First-principles data

## KLaGeSe₄ (space group P2₁)
r²SCAN+rVV10 and r²SCAN results
elastic constant (C44): 9.9 GPa
elastic constant (C55): 13.5 GPa
elastic constant (C66): 12.7 GPa
elastic constant (C15): -8.3 GPa
elastic constant (C25): 0.9 GPa
elastic constant (C35): 2.1 GPa

## AgPO3 (space group P21/c)
r²SCAN results
mean phonon frequency (Ag): 76 cm-1
mean phonon frequency (P): 622 cm-1
mean phonon frequency (O): 508 cm-1

## MgGa₄O₇ (space group C2/c), at 600 kelvin
r²SCAN results
frequency below which heat is carried in 100 nm grains (50%): 88 cm-1
frequency below which heat is carried in 100 nm grains (90%): 262 cm-1

## γ''-NbNi₃
r²SCAN results
mean phonon frequency (Nb): 184 cm-1
mean phonon frequency (Ni): 194 cm-1

## Sr₂Zr₃O₈ (space group C2/m), at 300 kelvin
r²SCAN results
lattice thermal conductivity within one 100 nm grain (a): 3.1 W/(m K)
lattice thermal conductivity within one 100 nm grain (b): 4.2 W/(m K)
lattice thermal conductivity within one 100 nm grain (c): 4.7 W/(m K)

## chrysoberyl-type beryllium chromite
r²SCAN+U results
rms displacement along one axis at 298 K (Be): 0.067 Å
rms displacement along one axis at 298 K (Cr): 0.051 Å
rms displacement along one axis at 298 K (O): 0.060 Å

## hafnium carbodiimide (Hf(CN₂)₂) (space group Pbcn)
r²SCAN results
percent change of axes for 1 percent of volume (a): -0.73
percent change of axes for 1 percent of volume (b): 1.25
percent change of axes for 1 percent of volume (c): 0.48

## TbOCl (space group P4/nmm), at 300 K
r²SCAN results
lattice thermal conductivity: 5.6 W/(m K)
isotopically pure lattice thermal conductivity: 5.7 W/(m K)
lattice thermal conductivity in 100 nm grains: 4.6 W/(m K)
lattice thermal diffusivity: 2.7 mm²/s
isochoric heat capacity: 2.10 MJ/(m³ K)
heat capacity weighted anharmonic linewidth percent of frequency: 2.2

## Zn₂CoTeO₆ (space group C2/c)
r²SCAN+U results
rms displacement along one axis at 298 K (Zn): 0.080 Å
rms displacement along one axis at 298 K (Co): 0.077 Å
rms displacement along one axis at 298 K (Te): 0.059 Å
rms displacement along one axis at 298 K (O): 0.081 Å

## SrAlIrO₆ (space group P312)
r²SCAN results
remark: has imaginary modes; without LO-TO splitting
top optical phonon: 754 cm⁻¹

## LaCuIn (space group P6̄2m)
r²SCAN results
percent change of axes for 1 percent of volume (a): 0.42
percent change of axes for 1 percent of volume (c): 0.15

## KBa₃NbO₆ (space group R3̄c), at 300 kelvin
r²SCAN results
frequency below which heat is carried in 100 nm grains (50%): 55 cm-1
frequency below which heat is carried in 100 nm grains (90%): 229 cm-1

## CaZn₂TeO₆ (space group R3), at 300 kelvin
r²SCAN results
cubic forces at classical thermal displacements percent of harmonic: 14
four phonon percent of heat carrying phonons scattering: 22
tunnelling percent of conductivity: 23

## sillimanite (Al₂SiO₅), p-type conduction
r²SCAN + SOC results
Seebeck coefficient at 300 K (doping 1e+18 per cm³): 730 μV/K
Seebeck coefficient at 300 K (doping 1e+19 per cm³): 532 μV/K
Seebeck coefficient at 300 K (doping 1e+20 per cm³): 334 μV/K
Seebeck coefficient at 300 K (doping 1e+21 per cm³): 148 μV/K

## SrGa2P2 (space group R-3m), holes
HSE06 + SOC results
Seebeck coefficient at 600 K (doping 1e+18 per cm³): 375 μV/K
Seebeck coefficient at 600 K (doping 1e+19 per cm³): 200 μV/K
Seebeck coefficient at 600 K (doping 1e+20 per cm³): 70 μV/K

## KAlF4 (space group P21/m), holes
HSE06 + SOC results
remark: The holes are so heavy that they may hop rather than move in bands, which the calculation assumes
Seebeck coefficient at 300 K (doping 1e+18 per cm³): 804 μV/K
Seebeck coefficient at 300 K (doping 1e+19 per cm³): 606 μV/K
Seebeck coefficient at 300 K (doping 1e+20 per cm³): 407 μV/K
Seebeck coefficient at 300 K (doping 1e+21 per cm³): 209 μV/K

## ZrP₂S₆ (space group Fdd2)
HSE06 results
electronic permittivity: 4.67
refractive index: 2.16
birefringence: 0.374
reflectance below the gap: 0.135
electronic polarisability: 31.3 Å³ per formula unit

## CaSc2O4 (space group Pnma)
r²SCAN results
electron Frohlich coupling: 2.64
electron polaron binding: 212 meV
electron polaron mass: 1.8 m_e
mean longitudinal polar phonon: 78 meV

## Ta4Nb4Ru (space group I4/mmm)
r²SCAN results
resistivity at 300 K: 25.0 μΩ cm

## indium(III) nitrate (In(NO₃)₃) (space group Cc)
r²SCAN results
static permittivity: 5.0

## arsenic selenide (As₂Se₃) (space group C2/m), electron transport
HSE06 + SOC results
highest power factor over relaxation time (300 K): 9.1 ×10¹⁰ W/(m K² s)
highest power factor over relaxation time (600 K): 22 ×10¹⁰ W/(m K² s)
highest power factor over relaxation time (900 K): 44 ×10¹⁰ W/(m K² s)

## Ca₂SnBr₆ (space group P3̄1m), at 300 kelvin
r²SCAN+rVV10 results
cubic forces at classical thermal displacements percent of harmonic: 26
four phonon percent of heat carrying phonons scattering: 18
tunnelling percent of conductivity: 14

## Ba₃V₂S₇ (space group P6₃)
r²SCAN+rVV10 results
isochoric specific heat at 298 K: 0.370 J/(g K)

## BaMg₂OsH₈ (space group P4₂/mmc)
r²SCAN results
nearest neighbours (Os–H): 1.69 Å
nearest neighbours (Mg–H): 1.95 Å
nearest neighbours (Ba–H): 2.68 Å